We ran r2SCAN+rVV10 on the band of the skeletal bend at CH bonded to two C and Co (mixed with the antisymmetric Co-C stretch of CH bonded to two C and Co; the lower in wavenumber of 2 such; 2 modes per cell) at the reacting site after the step CoCp(CO)2 → Co(C5H5)(CO)* + CO* on pristine Ir(111) slab (1.0 nm² surface cell) (remark: such values missed their lab check in r2SCAN+rVV10; the product may have lower forms) and found that its harmonic freq. (intensity-weighted avg.) is 585 cm⁻¹ and its harmonic band position after H → D exchange is 515 cm⁻¹.
When SiMe4 adsorbed on bare Cu(100) (coverage 0.99 per nm², intact) is calculated with r2SCAN+rVV10, the minimum H-Cu distance between adsorbate H and surface Cu is 2.31 Å and the largest C-H bond length change upon adsorption is 0.010 Å.